Calculated properties

| formula | symmetry | system | theory | remark | result |
|---|---|---|---|---|---|
| isolated neutral F–Rb diatomic system | - | lowest electronic state found, relative to the separated-atom limit | scalar-relativistic r²SCAN | not checked against measurements | pair interaction energy at an interatomic distance of 0.45 Å 938.8 eV; pair interaction energy at an interatomic distance of 0.5 Å 700.3 eV; pair interaction energy at an interatomic distance of 0.6 Å 409.2 eV; pair interaction energy at an interatomic distance of 0.7 Å 240.3 eV; pair interaction energy at an interatomic distance of 0.8 Å 140.3 eV; pair interaction energy at an interatomic distance of 0.9 Å 82.83 eV |
| amorphous HfO2 with 6.7 OH per 100 Å² of surface | - | reaction O-[C3H9Si]* + Hf(MeCp)2Me2 → O-Hf(MeCp)2Me* + [C3H9Si]Me (Hf(MeCp)2Me2 = dimethylbis(methylcyclopentadienyl)hafnium) at a full inhibitor layer of (dimethylamino)trimethylsilane (bound by SiMe3(NMe2) + H* → SiC3H9* + C2H7N; 2.5 per nm²), cell footprint 1.19 nm², gas pressure set to 10 Pa | transition-state theory on r²SCAN+rVV10 | not checked against measurements; from a constrained structure, not a true saddle; one patch of a glass that a learned potential made; with estimated vibrations | log10 of the attempt frequency for reaction from the adsorbed state in s⁻¹ at 250 °C 11.3; common logarithm of the forward reaction rate coefficient (per second, from the adsorbed state) at 250 °C -24.6 |
| otherwise H-covered Si(001)-2×1 | - | reaction GeH4(g) → GeH3* + H* (dissociative adsorption) at neighbouring atoms of two dimers in one row (bare Si and bare Si), 2.36 nm² cell | r²SCAN+rVV10 | not checked against measurements | reactant adsorption energy (negative if bound) -0.15 eV; energy change on going from the separated reactants to the product -2.61 eV |
| amorphous indium gallium zinc oxide with an atomic ratio of In:Ga:Zn = 5:1:6 | - | O atom (bonded to 2 In and 1 Zn; 3.16 Å from the defect) at an O vacancy (charge +2; the missing O was bonded to 1 In, 1 Ga and 2 Zn; nearest metals Zn at 2.0 Å, Ga at 2.1 Å, In at 2.3 Å, Zn at 2.8 Å and Zn at 3.0 Å) | LAK on r²SCAN geometries | such values missed their lab check; a learned potential made the glass | ¹⁷O quadrupolar coupling constant C_Q 4.86 MHz |
| isolated neutral S–Tc diatomic system | - | lowest electronic state found, relative to the separated-atom limit | scalar-relativistic ωB97M-V | not checked against measurements | pair interaction energy at an interatomic distance of 0.25 Å 7501.3 eV; pair interaction energy at an interatomic distance of 0.3 Å 4935.8 eV; pair interaction energy at an interatomic distance of 0.35 Å 3439.6 eV; pair interaction energy at an interatomic distance of 0.4 Å 2432.5 eV; pair interaction energy at an interatomic distance of 0.45 Å 1731.9 eV; pair interaction energy at an interatomic distance of 0.5 Å 1266.4 eV |
| C2H2 adsorbed on fluorinated α-Al2O3(0001), with 15.3 bridging F per nm² | - | coverage 0.73 per nm², intact | r²SCAN+rVV10 | - | shift in the local vacuum level above the surface upon adsorption -0.02 eV |
| F2(ads) on Si0.5Ge0.5(100)-(2×1)-Cl, with two Cl per dimer, one on each atom | - | coverage 0.82 per nm², reacted: split into 2 × F (on Si), 1 F-F bond opened | HSE06-D3//r²SCAN+rVV10 | not checked against measurements; one random arrangement of the alloy; other products may be lower | reactive chemisorption energy, gas-phase reference (negative = exothermic) -6.72 eV |
| orthorhombic-phase Hf0.5Zr0.5O2 with TiN(111) top and bottom electrodes and 5.6 O atoms added per nm² | - | Ti atom (bonded to 1 O at 2.00 Å and 6 N at 2.12 to 2.23 Å; bonded to the added O; 2.5 Å into the electrode from the electrode's outer plane that the polarization points away from) at interstitial O (2.6 Å into the electrode from the electrode's outer plane that the polarization points towards) in a stack | r²SCAN ΔSCF | atoms' shifts narrowly missed their lab check; one small model of the interface; the oxide has a head-to-head domain wall | defect-induced shift in the Ti 2p binding energy of the same atom 0.36 eV |
| tetragonal ZrO2 | - | point defect Na(i) | HSE | a lower state may be missing; the host's gap may be too narrow; this method missed its lab check | (0/1+) level relative to the valence band maximum 5.51 eV; (0/1+) level's depth below the conduction band minimum 0.22 eV |
| electron-induced heterolytic cleavage SbClBr → SbCl⁺ + Br⁻ in the gas phase | - | - | ωB97M-V//ωB97X-D3(BJ) | not checked against measurements | thermochemical reaction threshold ΔE(0 K) 7.74 eV |
| isolated neutral As–Ba diatomic system | - | spin-polarized (unrestricted), lowest state found | scalar-relativistic r²SCAN | - | number of spin-up minus spin-down electrons with the atoms 1.3 Å apart 1; number of spin-up minus spin-down electrons with the atoms 1.4 Å apart 1; number of spin-up minus spin-down electrons with the atoms 1.5 Å apart 1; number of spin-up minus spin-down electrons with the atoms 1.6 Å apart 1; number of spin-up minus spin-down electrons with the atoms 1.8 Å apart 1; number of spin-up minus spin-down electrons with the atoms 2 Å apart 1 |
| gaseous InHEt | - | name: ethylhydridoindium | ωB97M-V without VV10//ωB97X-D3(BJ) | not checked against measurements | mean static electronic polarizability ⟨α⟩ 11.4 Å³ |
| the gas-phase dissociative ionization e⁻ + ZnEt(NEt2) → Zn(NEt2)⁺ + C2H5 + 2 e⁻ | - | - | B2GP-PLYP-D3(BJ)//ωB97X-D3(BJ) | not checked against measurements | thermochemical reaction threshold ΔE(0 K) 10.06 eV |
| zinc-blende SiC | - | O(i) diffusion, path: the lowest for long-range travel, charge 0 | GGA-PBEsol | depends on the cell's size; not checked against measurements | lowest principal component of the activation elastic dipole tensor, transition state minus the orientation average of the ground state (positive if the crystal expands) -9.2 eV; middle eigenvalue of ΔP = P_saddle − ⟨P_ground state⟩, with ⟨ ⟩ the average over orientations (positive for lattice expansion) 3.7 eV; maximum eigenvalue of the elastic dipole difference P_saddle − ⟨P_gs⟩, with ⟨ ⟩ the average over orientations (positive = expansive) 7.6 eV |
| heavily doped SiGe (F-43m) with 0.926% substitution of Ge by B ([B] = 2.2×10²⁰ cm⁻³) | - | ordered alloy, neutral dopants in a periodic supercell, undoped r2SCAN lattice parameters, without SOC | TASK on r²SCAN geometries | not checked against measurements | ΔE_V on doping (host-core aligned) 0.024 eV; spectral weight retained by the valence band edge 100 %; atom-projected weight of B at the valence band edge E_V 0.6 %; ΔE_CBM (doped minus undoped, host cores aligned) 0.014 eV; fraction of spectral weight preserved at the conduction band edge 99 %; B contribution to the conduction band minimum 0.1 % |
| one added water molecule (whole or as two hydroxyls) in amorphous In-Zn oxide (In:Zn = 1:3) | - | at a site beside a void where it rests at charge 0 as two hydroxyls, with O bonded to Zn at 1.96 Å, Zn at 2.08 Å, Zn at 2.48 Å, and O bonded to Zn at 2.07 Å, In at 2.16 Å, Zn at 2.37 Å, Fermi level at the conduction band minimum, against water vapour | DD-PBE0 | a learned potential made the glass; not checked against measurements, and a related check on crystals missed; without dispersion; one site in one model | defect formation energy E^f[X^q] for q = 0 -0.79 eV |
| tetragonal P42/nmc HfO2 with Sc and Nb substituting 12.5% and 12.5% of the cations, respectively | - | fully relaxed, single Hf24Sc4Nb4O64 SQS | HSE06 on r²SCAN+rVV10 geometries | not checked against measurements | highest occupied level relative to that of the polar Pca2_1 phase, aligned at the anions -0.16 eV; conduction band minimum relative to that of the polar Pca21 phase (aligned at the anions) 0.13 eV |
| isolated neutral Rb–Xe diatomic system | - | spin-polarized (unrestricted), lowest state found | scalar-relativistic r²SCAN | - | ⟨S²⟩ at 3.5 Å 0.75; ⟨S²⟩ at 3.75 Å 0.75; ⟨S²⟩ at 4 Å 0.75 |
| cubic diamond (C) | - | point defect Cu(C), neutral defect with 3 unpaired electrons, concentration 1 × 10²⁰ cm⁻³ | HSE06 (partly with r²SCAN force constants) + T-matrix and Boltzmann transport | the same calculation in r2SCAN missed its lab check; leaves out scattering by the defect's spin or reorientation; from a small supercell, whose images affect the defect strongly | average rate of phonon scattering by defects at 4 THz 2.0 ns⁻¹; average rate of phonon scattering by defects at 6 THz 82 ns⁻¹; average rate of phonon scattering by defects at 8 THz 260 ns⁻¹; average rate of phonon scattering by defects at 12 THz 50 ns⁻¹; average rate of phonon scattering by defects at 16 THz 95 ns⁻¹; average rate of phonon scattering by defects at 24 THz 110 ns⁻¹ |
| bare (10-10) surface of GaN | - | etch step (*Cl)2(*N)GaCl → the surface without it + GaCl3(g) (GaCl3 leaving; once the site has reacted with 3 Cl2), periodic slab with a lateral area of 0.99 nm² | r²SCAN+rVV10 | not checked against measurements; it's only for a move to another site | reaction energy (to the adsorbed products, before desorption) -1.00 eV |
| gaseous SiH3(tBu)⁺ | - | doublet, cation of: (tert-butyl)silane | ωB97X-D3(BJ) | - | zero-point energy 3.938 eV |
| gas-phase electron-impact dissociative ionization TaH2Cl3 + e⁻ → Cl⁺ + TaH2Cl2 + 2e⁻ | - | - | ωB97M-V//ωB97X-D3(BJ) | not checked against measurements | thermochemical reaction threshold ΔE(0 K) 17.06 eV |
| a-InGaZnO4 | - | Ga atom (neighbours O at 1.82, 1.83, 1.98, 1.98 and 2.15 Å; nearest metal In at 3.03 Å; 2.52 Å from the defect) at interstitial H (charge +1; as a hydroxyl; nearest metals Ga at 2.5 Å, In at 2.7 Å, In at 2.8 Å, Ga at 3.1 Å and In at 3.1 Å) | HSE06 on r²SCAN geometries | such values missed their lab check; a learned potential made the glass | quadrupole interaction constant C_Q of the ⁷¹Ga nucleus -25.2 MHz; asymmetry parameter η of the electric field gradient tensor 0.14 |
| amorphous Si3N4 with 4.3 NH2 and 4.3 NH per 100 Å² of surface | - | reaction Mo(CO)6 → MoC6O6(NH2)* (in which the surface's Si-N bond parts, with what it took from the surface in brackets), lateral cell area: 1.16 nm² | ωB97M-V//r²SCAN+rVV10 | not checked against measurements; its edge-sharing tetrahedra may be unusually reactive; one patch of a glass that a learned potential made; the slab has a lower form | reaction energy from the separated reactants to the adsorbed products, with the surface annealed -0.43 eV |
| Cu | No. 225 | pair of substitutional Mo and F atoms on the Cu sublattice, 108-atom host supercell | RPBE on rescaled r²SCAN geometries | not checked against measurements; only an order of magnitude, with no vibrational entropy | log10 of the equilibrium association constant K = [XY]/([X][Y]) in dilute solution at 100 °C (pair and free-solute concentrations per host atom) 2.7; log10 of the equilibrium association constant K = [XY]/([X][Y]) in dilute solution at 400 °C (pair and free-solute concentrations per host atom) 1.5 |
| gas-phase dissociative ionization e⁻ + SiEt(OMe)3 → SiEt(OMe)2 + OCH3⁺ (rearranged) + 2 e⁻ | - | - | B2GP-PLYP-D3(BJ)//ωB97X-D3(BJ) | not checked against measurements | thermochemical reaction threshold ΔE(0 K) 12.40 eV |
| cubic ZnSe | - | point defect Br(Se), atoms exchanged with reservoirs of the pure elements | rev-vdW-DF2 with HSE06 band edges | not checked against measurements | midgap formation energy 0.26 eV; preferred defect charge q with the electron chemical potential at mid-gap 1 e |
| a 3-atom Cu cluster on Ge(100)-(2×1), with one H on each dimer atom | - | lowest form found, unreacted with the surface | r²SCAN+rVV10 | this method missed its lab check; rests on an intact structure that is metastable against reacting with the surface; the flat form isn't level | formation energy per atom relative to the bulk metal 1.57 eV; energy released per atom on forming the adsorbed cluster from free gas-phase atoms (positive if exothermic) 2.57 eV |
| the reaction CH3CH(CH)NCHCH* → CH3C(CH)NCHCH* + H* on Ni/Si-terminated NiSi(010) (axes b < a < c) | - | - | harmonic transition-state theory on RPBE//rev-vdW-DF2 | - | log10 of the rate constant of the forward reaction in s⁻¹ at 200 °C 4.5; log10 of the rate constant of the forward reaction in s⁻¹ at 300 °C 6.0; log10 of the rate constant of the forward reaction in s⁻¹ at 400 °C 7.1; lg(k_rev/s⁻¹) at 300 °C, site-normalised, unit coverages 1.7 |
| amorphous TiO2 with 4.1 OH per nm² | - | reaction O-H* + HfCl4 → O-HfCl3* + HCl at a full inhibitor layer of 3-hexyne (bound by hexyne + H* → C6H11*; 2.7 per nm²), less one molecule per cell,, 1.46 nm² cell, gas at 10 Pa | transition-state theory on optB88-vdW//r²SCAN+rVV10 | not checked against measurements; an unconfirmed saddle; one patch of a glass that a learned potential made; with estimated vibrations | k_B T² d ln k/dT for the reaction from the adsorbed state at 250 °C 0.84 eV; common logarithm of the forward reaction rate coefficient (per second, from the adsorbed state) at 250 °C 5.0; log10 of the reactive sticking probability at 250 °C 0.0 |
| NH3 on the (101) surface of α-cristobalite SiO2 carrying 4.9 Cl atoms per nm² | - | molecular adsorption, coverage 0.61 nm⁻² | rev-vdW-DF2//r²SCAN+rVV10 | not checked against measurements | adsorption energy (negative if bound) -0.23 eV |
| isolated neutral Mn–Sr diatomic system | - | lowest-energy state found, ratio of the interatomic potential to the unscreened nuclear repulsion | scalar-relativistic r²SCAN | not checked against measurements | screening function φ(0.6 Å) 0.0389; screening function φ(0.7 Å) 0.0268; screening function φ(0.8 Å) 0.0179; screening function φ(0.9 Å) 0.0119; screening function φ(1 Å) 0.00822; screening function φ(1.1 Å) 0.00566 |